[r2SCAN + Landauer transport] interstitial F at the Σ7 (321)[-111] symmetric tilt grain boundary in CsCl-type RuAl, 1.0 solute atoms per nm² (remark: this method missed its lab check on pure metals' clean boundaries; may not be converged): change in specific resistance relative to the clean grain boundary = -0.060 fΩ m², area-specific resistance = 1.06 fΩ m², electron reflection coefficient R (mean) = 59.1 %, Landauer–Büttiker conductance per unit area = 0.5584 ×10¹⁵ S/m²
[LAK ΔSCF on r2SCAN geometries] amorphous ZrO2 capacitor with TiN(001) electrodes and 5.2 excess O atoms per nm², N atom (bonded to 5 Ti at 1.98 to 2.44 Å; 2.7 Å from the defect's centre; in the electrode's outer plane) at interstitial O (1.9 Å into the amorphous ZrO2 from the electrode's outer plane) in a stack (remark: atoms' shifts narrowly missed their lab check; one small model of the interface; includes a wider rearrangement of the stack): change in the same atom's N 1s binding energy on introducing the defect = -0.27 eV
[r2SCAN-D4//ωB97X-D3(BJ)] gaseous AgI, name: silver monoiodide (remark: not checked against measurements): adiabatic electron affinity (AEA) = 1.68 eV
[scalar-relativistic ωB97M-V] free pair of neutral palladium and tantalum atoms, lowest electronic state found, head-on collision, by centre-of-mass energy (remark: not checked against measurements; lacks spin-orbit coupling, which matters here): closest-approach distance at 1 eV = 1.857 Å, closest-approach distance at 3 eV = 1.767 Å, closest-approach distance at 10 eV = 1.605 Å, closest-approach distance at 30 eV = 1.411 Å, closest-approach distance at 100 eV = 1.171 Å
[transition-state theory with Eckart tunneling on ωB97M-V//ωB97X-D3(BJ)] gas-phase reaction Ru(chd)(CO)2 + SiH3OH → RuH(OSiH3)(chd)(CO)2, second reactant: a molecular model of a lone silanol, in its smallest model; surface modeled: silica; chd: 1,3-cyclohexadiene (remark: not checked against measurements): base-10 logarithm of the high-pressure-limit probability of reaction per collision at 100 °C = -16.0, base-10 logarithm of the high-pressure-limit probability of reaction per collision at 200 °C = -14.0, base-10 logarithm of the high-pressure-limit probability of reaction per collision at 300 °C = -12.6, base-10 logarithm of the high-pressure-limit probability of reaction per collision at 400 °C = -11.6
[rev-vdW-DF2] SiCl3* on Si-terminated CoSi2(111): adsorbate net charge from Bader charge analysis = -0.21 e, adsorption-induced work function change at a coverage of one adsorbate per 1.12 nm² = 0.52 eV, highest unscaled harmonic adsorbate frequency ω_max = 481 cm^-1
[DD-PBE0 on HSE06 geometries] 3C-SiC in F-43m, carbon–silicon divacancy (VC–VSi), 3C polytype, charge -1, spin 1/2, about Cs symmetry, nucleus: Si with 4 C at 1.88 to 1.89 Å, 4.62 Å from the atom with the most spin: net unpaired spin inside the atomic Voronoi polyhedron = 0.005 electrons
[rev-vdW-DF2//PBE0-D3(BJ)] the gas-phase reaction AlHCl2 → AlCl + HCl (remark: the same calculation in ωB97M-V missed its lab check on main-group barriers): activation enthalpy ΔH‡ at 298 K, one step = 243.8 kJ/mol
[r2SCAN+rVV10] monoclinic P21/c Hf0.5Zr0.5O2 with 6.25% cation-site La doping and 1.56% of O sites vacant for charge compensation, clamped to the polar phase's (001) plane at 0% biaxial strain, in its own lowest orientation, one quasi-random Hf15Zr15La2O63 cell: effective coordination of O atoms = 3.3, average length of bonds to O = 2.139 Å
[ωB97X-D3(BJ)] gaseous Co(allyl)(CO)2⁻, doublet, anion of: (allyl)dicarbonylcobalt: lowest net spin Nα − Nβ on one CO ligand (Hirshfeld partitioning) = -0.04, Hirshfeld spin pop. per CO ligand (max) = 0.03
[vdW-DF2] HBr on NH-terminated θ-TaN(0001), a complete NH layer occupying the next N sites, coverage 1.12 per nm², reacted: split into Br (unbound) and H (on N), 1 Br-H bond opened (remark: not checked against measurements; an idealized termination; other products may be lower): reactive chemisorption energy, gas-phase reference (negative = exothermic) = -0.45 eV
[r2SCAN+rVV10] tetragonal (P42/nmc) Hf0.5Zr0.5O2 with Gd on 12.5% of the cation sites, Si on 6.25% of the cation sites and compensating vacancies on 3.12% of the O sites, stress-free, one quasi-random Hf13Zr13Gd4Si2O62 cell (remark: not checked against measurements; the tetragonal cell is distorted, and is tetragonal only on average): shortest pseudocubic lattice parameter = 5.083 Å, intermediate edge length of the pseudocubic cell = 5.132 Å, maximum pseudocubic lattice parameter = 5.152 Å
[ωB97M-V//ωB97X-D3(BJ)] gas-phase reaction MoCl5 + cyclo[CH2SiH2CH2SiH2] → Mo(CH2SiH2CH2SiH2Cl)Cl4, second reactant: a molecular model of a carbosilane ring of two Si; surface modeled: a low-k organosilicate (remark: not checked against measurements): heat of reaction ΔH at 298 K = -131.4 kJ/mol, reaction Gibbs energy ΔrG at 100 °C and 1 bar = -68.7 kJ/mol, reaction Gibbs energy ΔrG at 200 °C and 1 bar = -50.7 kJ/mol, reaction Gibbs energy ΔrG at 300 °C and 1 bar = -32.6 kJ/mol, reaction Gibbs energy ΔrG at 400 °C and 1 bar = -14.5 kJ/mol
[transition-state theory on r2SCAN+rVV10] H-passivated Si(100)-2×1 with each dimer atom bonded to one H, (2,4-dimethylpentadienyl)(ethylcyclopentadienyl)ruthenium adsorbed, 1.18 nm² cell (remark: not checked against measurements; crowded by its periodic images): Arrhenius E_des for intact molecular desorption at 250 °C = 0.52 eV, log10 of the attempt frequency for molecular desorption in s⁻¹ at 250 °C = 17.8, 150 °C rate constant for desorption as the intact molecule, as log10(k/s⁻¹) = 11.5, 250 °C rate constant for desorption as the intact molecule, as log10(k/s⁻¹) = 12.7
[PBEsol] one adsorbed Ir atom at an A-type step (square microfacet) of Ir(111) with an alternating Ir–Ni step edge (remark: the adatom is metastable, as it's lower once it enters or rearranges the surface; the added element's arrangement is assumed): energy change for attachment to the step from the lower terrace, relative to the terrace site = -1.339 eV
[RPBE on rescaled PBEsol geometries] Ru in P63/mmc, (01-19) surface, unreconstructed, vicinal to (0001) (remark: not checked against measurements): vacuum work function = 4.6 eV; vs expt.: Ru (hexagonal close packed, P63/mmc): work function 4.71 eV
[HSE06-D3(BJ)//r2SCAN+rVV10] α-AlF3(01-12) with an added AlF3 monomer, reaction Al* + 3 F* + 3 SiCl4(g) → AlCl3(g) + 3 SiFCl3(g) at the added Al atom (originally bonded to 5 F), 1.92 nm² cell (remark: r2SCAN+rVV10 missed its lab check on which materials etch): overall reaction energy per removed atom = 2.35 eV
[r2SCAN+rVV10//rev-vdW-DF2] Nb12O29 in C2/m (remark: not checked against measurements; has imaginary modes; open d shells are described poorly without a U): Gibbs formation energy at 200 °C under 1 bar O2, from solid Nb, harmonic phonons = -2.583 eV atom⁻¹, Gibbs formation energy at 300 °C under 1 bar O2, from solid Nb, harmonic phonons = -2.519 eV atom⁻¹, Gibbs formation energy at 400 °C under 1 bar O2, from solid Nb, harmonic phonons = -2.455 eV atom⁻¹
[r2SCAN+rVV10] Mo(110) with a half-monolayer (2×1) array of O adatoms in 3-fold hollow positions, reaction HfCl4 → HfCl3* + Cl* (dissociative adsorption), 1.12 nm² cell (remark: other bonds change too): ZPE correction to Ea (initial state of the path as reference) = -0.01 eV, ZPE(TS) − ZPE(separated reactants) = 0.02 eV, ZPE(product) − ZPE(separated reactants) = 0.02 eV
[LAK on r2SCAN geometries] low-density amorphous structure of InGaZnO4 at 5.53 grams per cubic centimetre, O atom (bonded to 1 In, 2 Ga and 1 Zn; 3.44 Å from the defect) at interstitial H (charge -1; as a hydroxyl; nearest metals In at 2.5 Å, Ga at 2.6 Å, In at 2.8 Å, In at 2.8 Å and Zn at 2.9 Å) (remark: such values missed their lab check; a learned potential made the glass; it may ionize in a larger cell; metals trap two of the electrons, and in HSE06 such forms are almost never as stable as charge +1): ¹⁷O quadrupole coupling C_Q (eQV_zz/h) = 3.45 MHz
[r2SCAN] sinoite (Si2N2O), P substituting for Si (PSi), in its lowest form at each charge (remark: not checked against measurements): min eig(Pij), elastic dipole tensor, q = -1, EF − E_VBM = 0 (positive for expansion) = -2.2 eV, intermediate principal value of the elastic dipole tensor (positive = expansive) for charge state -1, Fermi level at the VBM = 6.4 eV, highest principal component of the elastic dipole tensor, P_max (charge state -1, Fermi level at the valence band maximum, positive for expansion of the host) = 14.9 eV
[harmonic transition-state theory on optB88-vdW//rev-vdW-DF2] SiCl3CH3* decomposition to CH3* and SiCl3* over the Si-terminated (210) facet of TiSi (lattice parameters ordered b < c < a) (remark: the same calculation in rev-vdW-DF2 missed its lab check on barriers; a lower path, on which other bonds change too, may exist): log10 of the forward rate constant in s⁻¹ at 200 °C = -8.9, log10 of the forward rate constant in s⁻¹ at 300 °C = -5.2, log10 of the forward rate constant in s⁻¹ at 400 °C = -2.6, log10(k_rev/s⁻¹) at 300 °C, per site at unit coverages = -8.7, base-10 logarithm of the reactive sticking coefficient at 300 °C = -15.6
[PBEsol] Si0.5Ge0.5(100), with OH on each dimer's Si and H on its Ge, on alternate sides of the row, band of the Ge-H stretch of GeH bonded to three Si (one mode per cell), 1.2 nm² cell (remark: not checked against measurements; one random arrangement of the alloy; rough, from few k-points): IR intensity per cell summed over both in-plane directions = 110 km/mol
[ωB97M-V//ωB97X-D3(BJ)] gaseous RuOCl2, name: dichlorooxoruthenium (remark: a ground state's spin is unsure): 2S+1 (ground state) = 1